Calculations on an ordered monolayer of the thiol C12H23F3S (R-SH → RS* + ½ H2, R = 12,12,12-trifluorododecyl) on bare Cu(100) (4.51 molecules per nm², 2 per cell) with optB88-vdW on rev-vdW-DF2 geometries (remark: not checked against measurements; noisy by about 0.05 eV) yield a surface work function prior to functionalisation of 4.85 eV.